DFT (r2SCAN) run on orthorhombic ordered Hf0.75Zr0.25O2 (Amm2), -0.8% biaxial strain in the (100) plane finished: longest distance from Hf to its first shell of neighbours = 2.063 Å, strain normal to the (100) plane = 0.650 %
DFT (PBEsol) run on rhombohedral PbZnSeTe (R3m) finished: volume = 25.3 Å³/atom
r²SCAN+rVV10 run on ScNb2 (P63/mmc) finished: density of states within about 0.2 eV of the Fermi level = 1.043 states/eV per atom
mBJ run on orthorhombic lead(II) titanate (Amm2), on the lattice of PbZrO3 finished: calculated smallest direct gap = 3.418 eV
PET-OMat-S (machine-learned potential) run on tetragonal Fe2CoNi (I-4m2), +1.2% uniaxial strain along [110] finished: energy relative to the unstrained cell = 0.958 meV/atom, uniaxial stress, positive in tension = 2.267 GPa
DFT (PBEsol) run on orthorhombic ZrTaSi2 (Pmmm) finished: density = 8.293 g/cm³, mean distance to the nearest neighbour = 2.651 Å, lattice constant a = 3.708 Å, lattice constant b = 3.791 Å, lattice constant c = 4.677 Å, mean distance from the Zr site to its 12 nearest neighbours = 2.882 Å
WC run on ordered Sn0.5Ge0.5O, freestanding sheet finished: electron affinity = 2.53 eV
PET-MAD-S 1.6 (machine-learned potential) run on rhombohedral magnesium tin nitride (R3m) finished: energy of formation = -0.40 eV/atom
DFT (PBE) run on rhombohedral ordered AlP0.6Sb0.4 (R3m) (remark: doubtful: the gap is so narrow that the bands may be inverted) finished: mean electron mass = 0.37 m_e
DFT (r2SCAN) run on half-Heusler NiMnSb, at 5 GPa finished: density of states within about 0.2 eV of the Fermi level = 0.226 states/eV per atom, mean Fermi velocity = 8.914 10⁵ m/s, spin polarisation near the Fermi level = 82.76 %, largest spin moment on one atom = 3.829 μB; vs measured: NiMnSb (half-Heusler, F-43m) at ambient pressure: ordered moment 3.85 μB (for Mn, spin moment only, XMCD sum rules)
DFT (PBEsol) run on hexagonal VMnFe4 (P-6m2), +3% biaxial strain in the (0001) plane, other dimensions held (remark: doubtful) finished: largest spin moment on one atom = 2.996 μB, energy relative to the unstrained cell = 25.21 meV/atom, mean in-plane stress, positive in tension = 11.20 GPa
optB88-vdW run on rhombohedral ordered In0.5Ga0.5AlSe3 (R3), +1.2% biaxial strain in the (0001) plane finished: volume = 23.4 Å³/atom
PET-OMat-S (machine-learned potential) run on monoclinic AlAgCu2 (P2/m) finished: bulk modulus = 116 GPa
HSE06@PBE run on ZrSSe, freestanding sheet, +0.5% biaxial strain in its plane finished: calculated smallest direct gap = 2.333 eV
hybrid DFT (HSE06) run on cubic barium metatitanate (Pm-3m), +1.5% uniaxial strain along [110] finished: calculated band gap = 3.06 eV; vs measured: unstrained BaTiO3 (Pm-3m): band gap 3.41 eV (thermal gap from high-temperature equilibrium conductivity (above 600 C), conductivity minimum vs PO2)
PET-OMat-S+D3(BJ) (machine-learned potential) run on monoclinic ordered ScSbS1.5Te1.5 (Cm) finished: bulk modulus = 34 GPa
GW (G0W0 from PBEsol) run on rhombohedral ordered Si0.5Ge0.5 (R-3m) finished: calculated smallest direct gap = 1.467 eV
LAK run on monoclinic NaNiS2 (C2/c) finished: density of states within about 0.2 eV of the Fermi level = 0.546 states/eV per atom
DFT (LDA) run on HfZrTaN3 (P3m1) finished: density of states within about 0.2 eV of the Fermi level = 0.333 states/eV per atom
DFT (PBE) run on cubic SrScZnTaO6 (F-43m) finished: density = 6.219 g/cm³, mean distance to the nearest neighbour = 2.143 Å, lattice constant a = 7.975 Å, mean distance from the Sc site to its 12 nearest neighbours = 2.820 Å
PET-MAD-S 1.6 (machine-learned potential) run on fluorite-type barium dibromide finished: longitudinal speed of sound in a polycrystal = 3.013 km/s, transverse speed of sound in a polycrystal = 1.538 km/s, elastic Debye temperature = 152.1 K
HSE06@PBE run on monoclinic ordered Cd0.25Mg0.75F2 (C2/m) finished: calculated smallest direct gap = 7.478 eV
DFT (r2SCAN) run on rhombohedral BiSbSe3 (R3m), at 2 GPa finished: change in volume = -4.570 %
DFT (r2SCAN) run on hexagonal CeZn5 (P6/mmm), +2.4% biaxial strain in the (11-20) plane finished: net moment = 0.17 μB/atom
DFT (PBE) run on hexagonal VCoSn (P-62c) finished: volume = 15.2 Å³/atom
DFT (PBEsol) run on cubic ordered AlP0.5As0.5 (F-43m) finished: volume = 21.7 Å³/atom
DFT (PBEsol) run on orthorhombic NbPO5 (Pnma), +1% uniaxial strain along [100] finished: mean electron mass = 0.80 m_e
DFT (PBE) run on FeCo7 (Fmmm), -3% biaxial strain in the (010) plane, other dimensions held finished: density of states within about 0.2 eV of the Fermi level = 1.032 states/eV per atom, spin polarisation near the Fermi level = -68.81 %, largest spin moment on one atom = 2.562 μB, mean in-plane stress, positive in tension = -15.99 GPa
PET-OMat-S (machine-learned potential) run on orthorhombic ordered YCo4Ga0.5Al0.5 (Cmmm) finished: shear modulus (Hill average) = 57.98 GPa, Young's modulus (Hill average) = 149.8 GPa
DFT (PBEsol) run on tetragonal Pr2SnPb2 (P4/mbm) finished: volume = 29.8 Å³/atom
DFT (PBEsol) run on orthorhombic Sb2Te (Cmce), at 6 GPa finished: lattice constant a = 4.338 Å, lattice constant b = 12.90 Å, lattice constant c = 11.26 Å, density = 7.824 g/cm³, mean distance to the nearest neighbour = 2.856 Å
GFN1-xTB (tight binding) run on CuPt-ordered InP0.5As0.5, -1.5% biaxial strain in the (0001) plane finished: energy relative to the unstrained cell = 3.865 meV/atom, mean in-plane stress, positive in tension = -1.529 GPa